{"formula": "Ag2O", "sg": "Imma", "lab value": "Ag2O (Pn-3m): formation enthalpy -31.1 kJ/mol (298.15 K)", "xc": "r²SCAN", "formation energy [eV per atom]": -0.10}
{"formula": "Pt5InGe", "sg": "P4/mmm", "xc": "r²SCAN", "elastic constant C33 [GPa]": 283.2, "elastic constant C44 [GPa]": 76.14, "Poisson's ratio (Hill average)": 0.350, "longitudinal speed of sound in a polycrystal [km/s]": 4.246, "transverse speed of sound in a polycrystal [km/s]": 2.040, "elastic Debye temperature [K]": 269.0}
{"formula": "Mn2CoSi", "sg": "F-43m", "xc": "DFT-LDA", "formation energy [eV per atom]": -0.36}
{"formula": "VAu", "sg": "P4/mmm", "xc": "RPA@PBEsol", "remark": "doubtful: it includes the strain energy of another functional's geometry", "formation energy [eV per atom]": 0.00}
{"formula": "Ti6Fe5Al", "sg": "Immm", "case": "at 8 GPa", "xc": "GGA-PBEsol", "density of states within about 0.4 eV of the Fermi level [states/eV per atom]": 0.804}
{"formula": "CuFeCl3I", "sg": "P1", "xc": "SevenNet-l3i5 (machine-learned potential)", "remark": "not the ground state; without LO-TO splitting", "highest zone-center phonon [cm⁻¹]": 336}
{"formula": "WAlO4", "sg": "P21/c", "xc": "optPBE-vdW", "computed band gap [eV]": 0.00}
{"formula": "IrCoNiSi6", "sg": "Imm2", "xc": "MACE-MPA-0 (machine-learned potential)", "bulk modulus [GPa]": 171}